DFT results

Calculations on an unsupported 8-cation-layer (001) slab cleaved from ferroelectric o-Hf$_{0.5}$Zr$_{0.5}$O$_{2}$ (Pca21) (polar axis c, Hf and Zr in alternate planes, with 2 H2O taken up on each face per 26 Å² cell, faces named by its polarization as cut) with one-shot HSE06 on r2SCAN+rVV10 orbitals and geometries (remark: the same calculation in r2SCAN+rVV10 missed its lab check; the film left that phase as it relaxed, and what it became depends on the search; rough, as the bare film leaves this phase) yield an average adsorption energy E$_{ads}$ per H$_{2}$O molecule, referenced to the clean slab (negative if favourable) of -1.208 eV.
With HSE06 on r2SCAN+rVV10 geometries, we obtain for a free-standing (001) film of 6 cation layers cut from polar orthorhombic (Pca21) ZrO2 (polar axis c, with 1 H2O taken up on each face and 1 × (H⁺ taken off on the positive face and H⁺ added on the negative face) per 27 Å² cell) (remark: not checked against measurements; rough, as the bare film leaves this phase) a total adsorption energy E$_{ads}$ of H$_{2}$O per cell, referenced to the clean film (negative = exothermic) of -1.989 eV.
With PBEsol on r2SCAN+rVV10 geometries, we obtain for a free-standing (011) film of 8 cation layers cut from polar orthorhombic (Pca21) HfO2 (polar axis c, 1×2 cell, with 1 × (OH⁻ added on the positive face and H⁺ added on the negative face) per 74 Å² cell) (remark: not checked against measurements; includes the effect of the field from its faces' net charge; the bare film is only metastable) an E(products) − E(reactants) per pair of charges put on the faces when the bare slab takes up H$_{2}$O of -3.211 eV.